intermetallic Co₃Ag₃Cu (space group R3m), (112̄0) slab, t_film = 6.7 Å; DFT-r2SCAN; DOS within ~0.2 eV of EF: 0.513 states/eV per atom; degree of spin polarisation around EF: -38.98 %; highest spin moment of any atom: 2.130 μB
BaSrBi₂O₅ (barium strontium bismuth oxide) (space group Pnma); mTASK; theoretical bandgap energy: 3.75 eV
kesterite Cu₂ZnGeS₄ (space group I4̄), P_Zn defect, 1 out of 5; DFT-HSE06; energy of substitution: 4.07 eV
Ir16NiPt (space group C2/m); GFN1-xTB (tight binding); alloy formation enthalpy from the I4/mmm parent compounds Ir₈Pt and Ir₈Ni: -1.920 meV/atom
CdZn₃S₃Te (space group Cm), Bi_S defect (site 3 of 3), 1 out of 12; DFT-r2SCAN; length of lattice vector a: 15.21 angstrom; cell length b: 3.965 angstrom; lattice parameter c: 7.071 angstrom; mean dopant–neighbour distance over the 4 closest atoms: 2.635 angstrom; relative change in volume per atom: 2.597 %
IrNiCuAg4 (space group Cm); r2SCAN+rVV10 (remark: doubtful: it includes the strain energy of another functional's geometry); enthalpy of formation: 0.31 eV per atom
intermetallic Ir₃Rh (space group P6₃/mmc), (0001) slab, t_film = 4.4 Å; DFT (LDA) (remark: doubtful: it includes the strain energy of another functional's geometry); surface energy γ: 3.16 J/m2
Ir₃Si (iridium silicide) (space group I4/mcm), Cd_Ir defect (12-fold site), doped with 16.7% cadmium; DFT-r2SCAN; DOS within ~0.4 eV of EF: 0.470 states/eV per atom